DFT results

formula & symmetry & method & remark & result \\
\hline
Ni$_{4}$LaSi & Cmmm & DFT-HSE06 & doubtful: it includes the strain energy of another functional's geometry & formation energy -0.53 eV per atom \\
NaKRbP & P6$_{3}$mc & SevenNet-l3i5 (machine-learned potential) & - & lowest optical phonon at the zone centre (negative if imaginary) 49.15 cm⁻¹ \\